Computed values

Within PET-OMat-S (machine-learned potential), yttrium cobalt phosphide (YCoP2) [I-4m2, No. 119] is found to have a B0 of 124 GPa.